Simulation summary

With PBEsol, we obtain for h-ScRuSi a heat of formation of -0.96 eV atom⁻¹.

Calculations on hexagonal TiRhAs (No. 189) with PBEsol yield a heat of formation of -0.90 eV atom⁻¹.

Calculations on CaIrGaZn (R3m) with PET-OMAD-S (machine-learned potential) yield a heat of formation of -0.38 eV atom⁻¹.

With BEEF-vdW, we obtain for orthorhombic TaRu3Al2 (No. 65) a heat of formation of -0.70 eV atom⁻¹.